Computed values

Q: What does PBEsol on HSE06 geometries give for germanium on the zirconium site (GeZr) in monoclinic ZrO2 (charge -1, spin 1/2, about C1 symmetry, nucleus: Zr with 7 O at 2.04 to 2.28 Å, 3.65 Å from the atom with the most spin) (remark: this charge is never the stable one; the isotropic part lacks core polarization)?
A: The axial ⁹¹Zr hyperfine coupling b (A∥ = a + 2b) is -1.55 MHz.

Q: What does r2SCAN+rVV10 give for Zr-substituted rutile TiO2 (5 Zr_Ti per 8-f.u. cell) (one quasi-random cell, stress-free, space group Imm2) (remark: not checked against measurements)?
A: The effective coordination number of Zr is 6, the largest displacement of Zr from its ideal site is 0.05 Å and the largest displacement of O from its ideal site is 0.15 Å.

Task: estimate the RPBE-D3//r2SCAN+rVV10 result for N2 adsorbed on bare α-quartz SiO2(0001), closed by siloxane bridges (coverage 0.70 per nm², intact) (remark: not checked against measurements).
Answer: adsorption energy (negative if bound) -0.13 eV

Task: estimate the ωB97X-D3(BJ) result for the post-reaction complex for the gas-phase ligand metathesis AlF3 + Zn(C2H5)2 → Al(C2H5)F2 + Zn(C2H5)F (singlet spin state).
Answer: entropy at 298 K and 1 bar relative to the separated reactants -159.1 J/(mol K), F-Zn distance (additional bond between the two reactants) 2.00 Å, F-Zn Mayer bond order (additional bond between the two reactants) 0.34 and total Hirshfeld charge on the first reactant's atoms -0.26 e

Task: estimate the binary-encounter-Bethe (BEB) theory on Hartree-Fock orbitals with an ωB97M-V threshold result for gaseous Sn(dmamp)2 (name: bis(1-dimethylamino-2-methyl-2-propoxo)tin) (remark: not checked against measurements).
Answer: total electron-impact ionization cross section at 50 eV 39.0 Å², total electron-impact ionization cross section at 70 eV 41.8 Å², total electron-impact ionization cross section at 100 eV 41.1 Å², total electron-impact ionization cross section at 200 eV 32.9 Å², total electron-impact ionization cross section at 500 eV 19.4 Å² and total electron-impact ionization cross section at 1000 eV 11.8 Å²

Task: estimate the DD-RSH-CAM result for gadolinium on the lanthanum site (GdLa) in hexagonal La2O3 (space group P-3m1) (remark: this charge state isn't settled).
Answer: distance from the Gd atom to its nearest neighbour, O (charge -2) 2.23 Å and displacement of the Gd atom from the lattice site (charge -2) 0.09 Å

Q: What does HSE06 give for iron on the silicon site (FeSi) in zinc-blende Ge0.5Si0.5?
A: The distance from the Fe atom to its nearest neighbour, Ge (charge 0) is 2.41 Å, the displacement of the Fe atom from the lattice site (charge 0) is 0.07 Å, the distance from the Fe atom to its nearest neighbour, Ge (charge -1) is 2.40 Å, the displacement of the Fe atom from the lattice site (charge -1) is 0.06 Å, the distance from the Fe atom to its nearest neighbour, Ge (charge -2) is 2.37 Å and the displacement of the Fe atom from the lattice site (charge -2) is 0.09 Å.

Task: estimate the RPBE result for a tantalum–oxygen defect pair (TaMo–OS) in 2H-MoS2 (space group P63/mmc) (2H phase, experimental lattice parameters, -1 charge state, Cs symmetry).
Answer: bond length O-Ta (at the defect) 2.076 Å

Task: estimate the rev-vdW-DF2 result for thiophene adsorbed on bare NiSi(010), in the setting Pnma, whose b is the shortest axis (undissociated, 0.89 molecules/nm²) (remark: may include a relaxation of the slab itself; the thin slab distorts; the surface is metastable, as it has a lower form).
Answer: shortest bond from adsorbate C to surface Si 1.95 Å

Q: What does r2SCAN ΔSCF on r2SCAN+rVV10 geometries give for an O atom (bonded to H and C, and to 2 Mo of the surface) of intact adsorbed MeOH on Mo(110)-(2×1)-O (θ = 1/2, 3-fold hollow sites) (surface concentration Γ = 0.89 nm⁻²) (remark: not checked against measurements)?
A: The core-level O 1s binding-energy shift (relative to O bonded to H and C in gaseous MeOH, after adding the adsorbate-free surface's work function) is -0.05 eV, the initial-state part of the O 1s shift (relative to O bonded to H and C in gaseous MeOH, after adding the adsorbate-free surface's work function) is 3.33 eV and the final-state (screening) part of the O 1s shift (relative to O bonded to H and C in gaseous MeOH, after adding the adsorbate-free surface's work function) is -3.38 eV.

Task: estimate the DD-PBE0 on HSE06 geometries result for Te on Si's site next to a vacancy of Si in diamond cubic Si (space group Fd-3m) (charge +1, spin 1/2, about Cs symmetry, nucleus: Si with 4 Si at 2.35 to 2.36 Å, 5.91 Å from the atom with the most spin, mean of 2 alike).
Answer: net spin on the atom (in its Voronoi cell) 0.016 electrons

Task: estimate the r2SCAN+rVV10//rev-vdW-DF2 result for the formation of Ti(NH3)* and N(CH3)2* from Ti(N(CH3)2)(NH3)* on TiN(100) terminated by both N and Ti atoms (remark: this method puts whole depositions too far uphill).
Answer: reaction energy (each species adsorbed separately) 1.41 eV

Q: What does HSE06 on r2SCAN+rVV10 geometries give for zinc-blende-structured GaN with 4.17 compensating cation vacancies per 100 cation sites and 4.17 compensating N vacancies per 100 N sites (σ = 0, Ga46N46 supercell) (remark: not checked against measurements)?
A: The highest filled level relative to the wurtzite phase's (aligned at the anions) is 0.17 eV and the lowest empty level relative to the wurtzite phase's (aligned at the anions) is -0.29 eV.

Task: estimate the r²SCAN result for a freestanding 1.85-nm-thick (100)-oriented thin film of Ag (space group Fm-3m) (d = 9 ML, current parallel to [001], T = 300 K) (remark: not checked against measurements).
Answer: ballistic conductance per width 19.1 G₀/nm, ballistic conductance per cross-sectional area 0.800 ×10¹⁵ S/m², ratio to the bulk's ballistic conductance per area 0.934 and ratio to the bulk's conductivity (at the same constant relaxation time) 0.890

Task: estimate the r2SCAN with a full core hole result for an O atom (neighbours Ga at 1.86 Å (which has 4 O), Zn at 2.12 Å (4 O), In at 2.16 Å (5 O), Zn at 2.18 Å (4 O); 2.54 Å from the defect) at an O vacancy (charge +2; the missing O was bonded to 1 In, 1 Ga and 2 Zn; nearest metals In at 2.3 Å, Zn at 2.4 Å, Zn at 2.5 Å, Ga at 3.1 Å and Zn at 3.2 Å) in amorphous InGaZnO_x (In/Ga/Zn molar ratio 4/1/1) (spectrum broadened by 1 eV, photon energies calibrated using the experimental ZnO peak) (remark: such values missed their lab check; a learned potential made the glass; includes a lasting rearrangement of the glass).
Answer: onset of the O K-edge absorption (where the cross-section reaches 0.25 Mb) 532.07 eV, centroid of the O K-edge absorption (over 528 to 548 eV) 538.29 eV, peak energy of the O K-edge absorption (1st of 2 peaks) 533.9 eV and peak energy of the O K-edge absorption (2nd of 2 peaks) 536.1 eV

Task: estimate the LAK on r2SCAN geometries result for an O atom (bonded to 3 Ga; 3.29 Å from the defect) at an O vacancy holding one H (charge -1; as H on metal; the missing O was bonded to 2 Ga and 1 Zn; nearest metals Ga at 1.2 Å, Ga at 1.8 Å, Zn at 2.5 Å, Ga at 3.3 Å and Ga at 3.3 Å) in amorphous gallium zinc oxide with an atomic Ga:Zn ratio of 5:1 (remark: such values missed their lab check; a learned potential made the glass; metals trap two of the electrons, and in HSE06 such forms are almost never as stable as charge +1).
Answer: quadrupole coupling C_Q of ¹⁷O 4.77 MHz

Task: estimate the PBEsol on HSE06 geometries result for N on O's site next to interstitial H in β-Ga2O3 (space group C2/m) (charge +1, spin 1/2, on the O site with 3 Ga at a mean 1.87 Å, about C1 symmetry) (remark: this charge is never the stable one).
Answer: net spin on all the Ga atoms -0.01 electrons, net spin on all the H atoms 0.00 electrons, net spin on all the N atoms 0.80 electrons and net spin on all the O atoms 0.21 electrons

Q: What does HSE06-D3(BJ)//r2SCAN+rVV10 give for the reaction O-H* + AlMe3 → O-AlMe2* + CH4 (first ligand exchange) on hydroxylated anatase TiO2(001), with 4.7 terminal OH per nm² (1.28 nm² cell) (remark: r2SCAN+rVV10 missed its lab check on barriers; other bonds change too)?
A: The reverse barrier (from the adsorbed products) is 1.29 eV.

Q: What does scalar-relativistic LDA give for a pair of neutral Hf and Re atoms in vacuum (lowest-energy electronic solution found, vs. two non-interacting atoms) (remark: not checked against measurements)?
A: The interaction energy (1 Å apart) is 254.8 eV.

Q: What does r²SCAN give for a Zn atom (bonded to 4 O; 3.86 Å from the defect) at an O vacancy holding one H (charge +1; as H on metal; the missing O was bonded to 3 In and 1 Zn; nearest metals In at 1.9 Å, Zn at 2.0 Å, In at 2.5 Å, In at 3.1 Å and Zn at 3.5 Å) in amorphous InGaZnO_x (In/Ga/Zn molar ratio 4/2/3) (remark: such values missed their lab check; a learned potential made the glass)?
A: The quadrupole coupling C_Q of ⁶⁷Zn is 34.6 MHz and the field-gradient asymmetry η is 0.46.

Q: What does HSE06 on r2SCAN geometries give for an O atom (bonded to 2 In and 1 Zn; to 3 In and 1 Zn without the defect; 2.12 Å from the defect) at an O vacancy (charge +2; the missing O was bonded to 3 In and 2 Zn; nearest metals Zn at 2.2 Å, In at 2.4 Å, In at 2.4 Å, Zn at 2.4 Å and In at 2.6 Å) in amorphous indium zinc oxide with an atomic In:Zn ratio of 1:2 (remark: such values missed their lab check; a learned potential made the glass)?
A: The quadrupole coupling C_Q of ¹⁷O is 4.70 MHz.

Q: What does HSE06 give for tetragonal (P42/nmc) Hf0.5Zr0.5O2 with C on 3.12% of the cation sites (stress-free, one quasi-random Zr16Hf15CO64 cell) (remark: not checked against measurements; the tetragonal cell is distorted, and is tetragonal only on average)?
A: The shortest edge of the pseudocubic cell is 5.082 Å, the middle edge of the pseudocubic cell is 5.094 Å and the longest edge of the pseudocubic cell is 5.219 Å.

Q: What does LAK on r2SCAN geometries give for an O atom (bonded to 1 Ga and 2 Zn; 3.84 Å from the defect) at interstitial H (charge +1; as a hydroxyl; nearest metals Ga at 2.4 Å, Ga at 2.6 Å, Zn at 2.7 Å, Zn at 2.9 Å and In at 3.2 Å) in low-density non-crystalline InGaZnO4 (mass density 4.75 g/cm³) (remark: such values missed their lab check; a learned potential made the glass)?
A: The quadrupole coupling C_Q of ¹⁷O is 3.71 MHz.

Q: What does transition-state theory on r2SCAN+rVV10 give for one N atom on free-standing pristine graphene (remark: not checked against measurements; bonds of the sheet break open; the atom probably desorbs more easily than it passes; rough, by a factor of ten or more; no tunnelling)?
A: The log10 of the rate of crossing the barrier through the sheet in s⁻¹ (from where it lands, 25 °C) is -62.9, the log10 of the prefactor for crossing the barrier through the sheet in s⁻¹ (from where it lands, 25 °C) is 12.7, the log10 of the rate of crossing the barrier through the sheet in s⁻¹ (from where it lands, 400 °C) is -20.5 and the log10 of the prefactor for crossing the barrier through the sheet in s⁻¹ (from where it lands, 400 °C) is 13.0.